DFT results

Crystal, Symmetry, Theory, Result, observed
tetragonal TiZr2O6, P42/mnm, Boltzmann equation in r2SCAN, coherence fraction κ_C/(κ_P + κ_C) at 300 K from r2SCAN BTE calculations 19.01 %; max-to-min anisotropy ratio of the phonon thermal conductivity at 300 K from r²SCAN BTE calculations 1.12; minimum principal component of κ_ph(300 K) from the BTE at the r²SCAN level 4.51 W/mK; mean relative phonon linewidth at 300 K (r2SCAN) 5.0 %; isotropic average of the lattice thermal conductivity at 300 K at the r2SCAN level 4.69 W/mK, -
orthorhombic ordered Sn0.875Si0.125O2, Immm, Boltzmann equation in r2SCAN, "coherence fraction κ_C/(κ_P + κ_C) at 300 K from r2SCAN BTE calculations 4.00 %; max-to-min anisotropy ratio of the phonon thermal conductivity at 300 K from r²SCAN BTE calculations 1.17; minimum principal component of κ_ph(300 K) from the BTE at the r²SCAN level 15.40 W/mK; mean relative phonon linewidth at 300 K (BTE, r2SCAN) 1.40 %; average lattice thermal conductivity at 300 K from the Boltzmann transport equation with r2SCAN 16.58 W/mK", -
tetragonal ZnHgMg2S4, I-42m, Boltzmann equation in r2SCAN+rVV10, "coherence fraction κ_C/(κ_P + κ_C) at 300 K from r2SCAN BTE calculations 4.16 %; max-to-min anisotropy ratio of the phonon thermal conductivity at 300 K from r²SCAN BTE calculations 1.49; minimum principal component of κ_ph(300 K) from the BTE at the r²SCAN level 2.73 W/mK; mean relative phonon linewidth at 300 K (BTE, r2SCAN) 1.98 %; direction-averaged lattice thermal conductivity κ_L at 300 K from dispersion-corrected r2SCAN 3.62 W/mK", -
InGaSnO5, P2/m, Boltzmann equation in r2SCAN, "coherence fraction κ_C/(κ_P + κ_C) at 300 K from r2SCAN BTE calculations 2.93 %; max-to-min anisotropy ratio of the phonon thermal conductivity at 300 K from r²SCAN BTE calculations 3.38; minimum principal component of κ_ph(300 K) from the BTE at the r²SCAN level 7.18 W/mK; mean relative phonon linewidth at 300 K (BTE, r2SCAN) 1.01 %; average lattice thermal conductivity at 300 K from the Boltzmann transport equation with r2SCAN 14.01 W/mK", -
Ag2SiO3, P212121, Boltzmann equation in r2SCAN, coherence fraction κ_C/(κ_P + κ_C) at 300 K from r2SCAN BTE calculations 30.00 %; max-to-min anisotropy ratio of the phonon thermal conductivity at 300 K from r²SCAN BTE calculations 1.85; minimum principal component of κ_ph(300 K) from the BTE at the r²SCAN level 1.07 W/mK; mean relative phonon linewidth at 300 K (r2SCAN) 4.4 %; average lattice thermal conductivity at 300 K from the Boltzmann transport equation with r2SCAN 1.48 W/mK, -
Cd2Sn2Sb3P, C2, Boltzmann equation in r2SCAN+rVV10, "coherence fraction κ_C/(κ_P + κ_C) at 300 K from r2SCAN BTE calculations 1.38 %; mean relative phonon linewidth at 300 K (BTE, r2SCAN) 1.64 %", -
monoclinic Al2Ca6O, C2/m, Boltzmann equation in r2SCAN, coherence fraction κ_C/(κ_P + κ_C) at 300 K from r2SCAN BTE calculations 12.72 %; mean relative phonon linewidth at 300 K (r2SCAN) 4.8 %, -
monoclinic TiSi2O6, C2/c, Boltzmann equation in r2SCAN, "coherence fraction κ_C/(κ_P + κ_C) at 300 K from r2SCAN BTE calculations 4.30 %; max-to-min anisotropy ratio of the phonon thermal conductivity at 300 K from r²SCAN BTE calculations 1.61; minimum principal component of κ_ph(300 K) from the BTE at the r²SCAN level 8.74 W/mK; mean relative phonon linewidth at 300 K (BTE, r2SCAN) 1.19 %; average lattice thermal conductivity at 300 K from the Boltzmann transport equation with r2SCAN 10.62 W/mK; r2SCAN orientationally averaged lattice thermal conductivity κ_lat for 20 nm grains at 300 K 4.73 W/mK", -
orthorhombic NbI4, Cmc21, Boltzmann equation in r2SCAN+rVV10, "coherence fraction κ_C/(κ_P + κ_C) at 300 K from r2SCAN BTE calculations 8.13 %; max-to-min anisotropy ratio of the phonon thermal conductivity at 300 K from r²SCAN BTE calculations 6.23; minimum principal component of κ_ph(300 K) from the BTE at the r²SCAN level 0.45 W/mK; mean relative phonon linewidth at 300 K (BTE, r2SCAN) 2.14 %; direction-averaged lattice thermal conductivity κ_L at 300 K from dispersion-corrected r2SCAN 1.29 W/mK", -
NdGa3(BO3)4, R32, Boltzmann equation in r2SCAN, "coherence fraction κ_C/(κ_P + κ_C) at 300 K from r2SCAN BTE calculations 10.54 %; mean relative phonon linewidth at 300 K (BTE, r2SCAN) 1.74 %", -
Cs2PtC2, P-3m1, Boltzmann equation in r2SCAN, "coherence fraction κ_C/(κ_P + κ_C) at 300 K from r2SCAN BTE calculations 2.85 %; max-to-min anisotropy ratio of the phonon thermal conductivity at 300 K from r²SCAN BTE calculations 13.77; minimum principal component of κ_ph(300 K) from the BTE at the r²SCAN level 1.12 W/mK; mean relative phonon linewidth at 300 K (BTE, r2SCAN) 2.76 %; average lattice thermal conductivity at 300 K from the Boltzmann transport equation with r2SCAN 5.90 W/mK; r2SCAN orientationally averaged lattice thermal conductivity κ_lat for 50 nm grains at 300 K 4.4 W/mK", -
PbSb2O6-type SrSb2O6, P-31m, Boltzmann equation in r2SCAN, "coherence fraction κ_C/(κ_P + κ_C) at 300 K from r2SCAN BTE calculations 1.94 %; max-to-min anisotropy ratio of the phonon thermal conductivity at 300 K from r²SCAN BTE calculations 2.66; minimum principal component of κ_ph(300 K) from the BTE at the r²SCAN level 4.90 W/mK; mean relative phonon linewidth at 300 K (BTE, r2SCAN) 0.96 %; isotropic average of the lattice thermal conductivity at 300 K at the r2SCAN level 10.32 W/mK", -
orthorhombic BeCd3O4, Pmn21, Boltzmann equation in r2SCAN, "coherence fraction κ_C/(κ_P + κ_C) at 300 K from r2SCAN BTE calculations 4.84 %; κ_L,max/κ_L,min (r2SCAN, 300 K) 1.48; lowest directional κ_L at 300 K (r2SCAN) 3.84 W/mK; mean relative phonon linewidth at 300 K (r2SCAN) 1.9 %; average lattice thermal conductivity at 300 K from the Boltzmann transport equation with r2SCAN 4.79 W/mK", -
MgZn3Te4, I-42m, Boltzmann equation in r2SCAN+rVV10, coherence fraction κ_C/(κ_P + κ_C) at 300 K from r2SCAN BTE calculations 0.71 %; max-to-min anisotropy ratio of the phonon thermal conductivity at 300 K from r²SCAN BTE calculations 1.03; minimum principal component of κ_ph(300 K) from the BTE at the r²SCAN level 12.75 W/mK; mode-averaged phonon linewidth normalized by frequency at 300 K in r2SCAN with van der Waals corrections 1.0 %; average lattice thermal conductivity at 300 K from the Boltzmann transport equation with r2SCAN 13.02 W/mK, -
rhombohedral CuGePS, R3m, Boltzmann equation in r2SCAN+rVV10, "coherence fraction κ_C/(κ_P + κ_C) at 300 K from r2SCAN BTE calculations 0.42 %; mean relative phonon linewidth at 300 K (BTE, r2SCAN) 1.11 %", -
YScO3, Pnma, Boltzmann equation in r2SCAN, "coherence fraction κ_C/(κ_P + κ_C) at 300 K from r2SCAN BTE calculations 16.76 %; max-to-min anisotropy ratio of the phonon thermal conductivity at 300 K from r²SCAN BTE calculations 1.08; minimum principal component of κ_ph(300 K) from the BTE at the r²SCAN level 3.33 W/mK; mean relative phonon linewidth at 300 K (BTE, r2SCAN) 3.37 %; isotropic average of the lattice thermal conductivity at 300 K at the r2SCAN level 3.48 W/mK", "YScO3 (cubic sesquioxide, Ia-3): thermal conductivity 4.1 W/(m K) (single crystal, undoped)"